Q: What does r2SCAN with semicore states give for a Zn atom (bonded to 4 O at 1.93 to 2.13 Å) (the lower in coupling of 2 such) in amorphous InGaZnO4 (cooled at 3 K/ps) (defect-free, quenched sample 2) (remark: such values missed their lab check; a learned potential made the glass)?
A: The ⁶⁷Zn quadrupolar coupling constant C_Q is 23.0 MHz.

Task: estimate the HSE06 on r2SCAN geometries result for a Zn atom (bonded to 4 O; 2.32 Å from the defect) at interstitial H (charge +1; as a hydroxyl; nearest metals Zn at 2.3 Å, Zn at 2.4 Å, Zn at 2.4 Å, Zn at 2.6 Å and Zn at 2.7 Å) in amorphous oxide with a metal composition of In:Ga:Zn = 1:1:4 (remark: such values missed their lab check; a learned potential made the glass; includes a lasting rearrangement of the glass).
Answer: ⁶⁷Zn quadrupolar coupling constant C_Q -14.5 MHz

Task: estimate the r2SCAN with semicore states result for a Zn atom (bonded to 4 O at 1.94 to 2.03 Å) in amorphous oxide with a metal composition of In:Ga:Zn = 1:3:6 (no defects, quench #3) (remark: such values missed their lab check; a learned potential made the glass).
Answer: ⁶⁷Zn quadrupolar coupling constant C_Q 14.2 MHz

Q: What does HSE06 on r2SCAN geometries give for a Zn atom (bonded to 4 O at 1.96 to 2.27 Å) in amorphous In-Zn oxide (In:Zn = 1:1) (defect-free, quenched sample 3) (remark: such values missed their lab check; a learned potential made the glass; the sign means little, as η is near 1)?
A: The ⁶⁷Zn quadrupolar coupling constant C_Q is -21.7 MHz.

Task: estimate the r2SCAN result for a Zn atom (bonded to 4 O; 3.53 Å from the defect) at an O vacancy holding one H (charge -1; as H on metal; the missing O was bonded to 4 Zn; nearest metals Zn at 1.7 Å, Zn at 2.1 Å, Zn at 2.2 Å, Zn at 2.7 Å and Ga at 3.1 Å) in amorphous Ga-Zn oxide (Ga:Zn = 1:5) (remark: such values missed their lab check; a learned potential made the glass; it may ionize in a larger cell; metals trap two of the electrons, and in HSE06 such forms are almost never as stable as charge +1).
Answer: ⁶⁷Zn quadrupolar coupling constant C_Q -21.0 MHz and asymmetry ηQ of the quadrupole coupling tensor 0.52

Q: What does LAK on r2SCAN geometries give for a Zn atom (bonded to 3 O; to 4 O without the defect; 1.64 Å from the defect) at an O vacancy (charge 0; the missing O was bonded to 1 In, 1 Ga and 1 Zn; nearest metals Ga at 1.6 Å, Zn at 1.6 Å, In at 2.0 Å, In at 3.5 Å and Ga at 3.6 Å) in amorphous In-Ga-Zn oxide (In:Ga:Zn = 2:1:2) (remark: such values missed their lab check; a learned potential made the glass)?
A: The ⁶⁷Zn quadrupolar coupling constant C_Q is -15.9 MHz.

Q: What does LAK on r2SCAN geometries give for a Zn atom (bonded to 4 O; 3.60 Å from the defect) at interstitial H (charge +1; as a hydroxyl; nearest metals Zn at 2.3 Å, Zn at 2.3 Å, In at 2.6 Å, In at 2.9 Å and In at 3.0 Å) in amorphous oxide with a metal composition of In:Ga:Zn = 3:1:2 (remark: such values missed their lab check; a learned potential made the glass)?
A: The ⁶⁷Zn quadrupolar coupling constant C_Q is 23.0 MHz.

Q: What does r2SCAN give for a Zn atom (bonded to 4 O; to 5 O without the defect; 3.95 Å from the defect) at interstitial H (charge -1; as a hydroxyl; nearest metals Ga at 2.4 Å, Zn at 2.4 Å, Zn at 2.7 Å, Zn at 3.1 Å and Zn at 3.2 Å) in amorphous Ga-Zn-O with Ga:Zn = 1:1 (remark: such values missed their lab check; a learned potential made the glass; metals trap two of the electrons, and in HSE06 such forms are almost never as stable as charge +1; includes a lasting rearrangement of the glass; the sign means little, as η is near 1)?
A: The ⁶⁷Zn quadrupolar coupling constant C_Q is 21.6 MHz and the asymmetry ηQ of the quadrupole coupling tensor is 0.93.

Q: What does r2SCAN give for a Zn atom (bonded to 4 O at 1.93 to 2.09 Å) in amorphous oxide with a metal composition of In:Ga:Zn = 5:1:6 (no defects, quench #1) (remark: such values missed their lab check; a learned potential made the glass)?
A: The ⁶⁷Zn quadrupolar coupling constant C_Q is 10.5 MHz and the asymmetry ηQ of the quadrupole coupling tensor is 0.45.

Task: estimate the LAK on r2SCAN geometries result for a Zn atom (neighbours O at 1.84, 1.89 and 1.97 Å; nearest metal Zn at 2.80 Å; 2.35 Å from the defect) at an O vacancy (charge +2; the missing O was bonded to 2 In and 1 Zn; nearest metals In at 2.3 Å, Zn at 2.3 Å, In at 2.7 Å, Zn at 2.8 Å and Zn at 2.9 Å) in amorphous In-Zn-O with In:Zn = 1:3 (remark: such values missed their lab check; a learned potential made the glass).
Answer: ⁶⁷Zn quadrupolar coupling constant C_Q 53.9 MHz and asymmetry ηQ of the quadrupole coupling tensor 0.44